| compound | space group | case | theory | remark | result |
|---|---|---|---|---|---|
| tetragonal Ta₄VMn₅ | #123 | +2% biaxial strain in the (001) plane | PET-OMat-S (machine-learned potential) | - | ΔE vs. the undeformed cell 15.92 meV/atom; average in-plane normal stress (+ tensile, − compressive) 8.964 GPa |
| rhombohedral HfV₃O₆ | #148 | -2.4% biaxial strain in the (0001) plane, other dimensions held | DFT (PBEsol) | doubtful: two programs disagree under PBEsol | ΔE vs. the undeformed cell 15.92 meV/atom |
| orthorhombic Mn₃FeCo₂Ni₆ | #25 | +2% biaxial strain in the (001) plane, other dimensions held | PET-OMat-S (machine-learned potential) | - | ΔE vs. the undeformed cell 10.35 meV/atom; average in-plane normal stress (+ tensile, − compressive) 7.058 GPa |
| GeSe2 | I-42d | -0.5% biaxial strain in the (110) plane | MACE-MPA-0 (machine-learned potential) | - | ΔE vs. the undeformed cell 0.134 meV/atom; average in-plane normal stress (+ tensile, − compressive) -0.151 GPa |
| monoclinic In₄AlP₂Sb₃ | #5 | +3.6% shear strain between [001] and [010] | PET-OMAD-S (machine-learned potential) | - | ΔE vs. the undeformed cell 3.773 meV/atom; τ 1.135 GPa |
| trigonal In₆N₄PAs | #156 | +2% biaxial strain in the (0001) plane, other dimensions held | r2SCAN meta-GGA | doubtful | ΔE vs. the undeformed cell 9.266 meV/atom |
| orthorhombic Ga₂SeTe₂ | #44 | +2.25% uniaxial strain along [100] | r2SCAN meta-GGA | - | ΔE vs. the undeformed cell 3.029 meV/atom; stress along the uniaxial loading direction (positive for tension) 1.412 GPa |
| Hf3C2Sb | P63/mmc | -1.5% biaxial strain in the (0001) plane | r2SCAN meta-GGA | doubtful | ΔE vs. the undeformed cell 7.832 meV/atom |
| rhombohedral Bi₂Te₃ | #166 | +2.4% uniaxial strain along [0001] | DFT-LDA | - | ΔE vs. the undeformed cell 1.969 meV/atom; stress along the uniaxial loading direction (positive for tension) 0.764 GPa |
| kesterite Cu₂ZnGeTe₄ | - | +1.5% uniaxial strain along [001], other dimensions held | optPBE-vdW | - | ΔE vs. the undeformed cell 1.160 meV/atom; stress along the uniaxial loading direction (positive for tension) 0.924 GPa |
| monoclinic Fe₃Ni₇ | #12 | +3% biaxial strain in the (001) plane | MEAM (force field) | - | ΔE vs. the undeformed cell 19.11 meV/atom; average in-plane normal stress (+ tensile, − compressive) 8.715 GPa |
| cubic CaH₂ | #225 | +0.5% biaxial strain in the (001) plane | mBEEF | - | ΔE vs. the undeformed cell 0.352 meV/atom; average in-plane normal stress (+ tensile, − compressive) 0.553 GPa |
| orthorhombic FeB₄ | #58 | +3% uniaxial strain along [010] | MACE-MPA-0 (machine-learned potential) | - | ΔE vs. the undeformed cell 11.34 meV/atom; stress along the uniaxial loading direction (positive for tension) 16.71 GPa |
| trigonal Hf₂Pt₂S₃Se₅ | #156 | +1% uniaxial strain along [1-100] | r2SCAN+D3(BJ) | - | ΔE vs. the undeformed cell 0.902 meV/atom; stress along the uniaxial loading direction (positive for tension) 1.350 GPa |
| rhombohedral Cd₃Zn₅Se₄Te₄ | #160 | -2.25% uniaxial strain along [0001] | Stillinger-Weber (force field) | - | ΔE vs. the undeformed cell 3.277 meV/atom; stress along the uniaxial loading direction (positive for tension) -1.695 GPa |
| orthorhombic Y₂Au₃Si | #25 | +0.5% biaxial strain in the (100) plane | r2SCAN meta-GGA | doubtful | ΔE vs. the undeformed cell 0.901 meV/atom |